First-principles data

| compound | space group | theory | elastic constant C11 [GPa] | elastic constant C12 [GPa] | elastic constant C13 [GPa] | elastic constant C33 [GPa] | elastic constant C44 [GPa] | Hill-averaged Poisson ratio |
|---|---|---|---|---|---|---|---|---|
| AlGaIr₄Mn₂ | No. 123 | DFT-PBEsol | 426.7 | 118.4 | 216.4 | 330.3 | 153.7 | 0.321 |